zincite (zinc oxide), Cu-for-Zn substitution paired with an Al-for-Zn substitution (Cu_{Zn}–Al_{Zn}), charge 0, C1 symmetry, local vibrational mode: the 7th highest of 7, in a phonon gap
functional: r2SCAN
remark: the structure may be metastable in r2SCAN
proportion of the vibrational mode's kinetic energy localised on the aluminum of the defect: 0.30
kinetic energy distribution (KED) fraction for the more strongly contributing of 2 O atoms located 1.80 Å from the defect Al: 0.16
proportion of the vibrational mode's kinetic energy carried by an O neighbour 1.80 Å away from the Al of the defect (lesser share of 2 such neighbours): 0.09
fraction of the mode's kinetic energy on one O atom 1.79 Å from the defect Al atom: 0.08
fractional contribution to the mode kinetic energy from a Zn atom in the neighbourhood of the defect: 0.05
fraction of the mode's kinetic energy on one O atom 1.75 Å from the defect Al atom: 0.02

amorphous multicomponent oxide with In, Ga and Zn cations in a mole ratio of 10:1:1, In atom (with a share of the trapped electrons; neighbours O at 2.20, 2.29, 2.30, 2.37 and 2.38 Å; nearest metal Ga at 2.80 Å; 2.0 Å from the defect) at an O vacancy with one H 3.3 Å away (charge -1; as H on metal; the missing O was bonded to 2 Ga and 1 Zn; the metals nearest to the vacant site are Ga at 1.6 Å, In at 2.0 Å, Ga at 2.2 Å, Zn at 3.3 Å and In at 3.7 Å)
functional: r2SCAN
remark: such values missed their lab check, which had only other elements; a learned potential made the glass; it may ionize in a larger cell; metals trap two of the electrons, and in HSE06 such forms are almost never as stable as charge +1; includes a lasting rearrangement of the glass
¹¹⁵In C_Q: -142 MHz
electric field gradient asymmetry parameter: 0.69

gaseous MgCl(NEtMe), name: chloro(ethylmethylamido)magnesium
functional: binary-encounter-Bethe (BEB) theory on Hartree-Fock orbitals with an ωB97M-V threshold
remark: not checked against measurements
electron energy E_max at peak ionization cross section: 70 eV

bare θ-TaN(0001), ending in Ta, N atom (in C4H12NSi; bonded to 2 C and Si, and to Ta of the surface) of reacted SiMe2(NMe2)2 (split into C4H12NSi (on Ta) and C2H6N (on Ta)), coverage 1.12 per nm²
functional: RPBE ΔSCF on r²SCAN+rVV10 geometries
remark: its lab check passed, but had no case like this; the surface is metastable, as it has a lower form; other products may be lower
N 1s BE (vs. E_F, one-point calibration to experiment): 399.07 eV
nitrogen 1s core-electron binding energy shift (ΔCEBE) from the same level in the substrate: 1.05 eV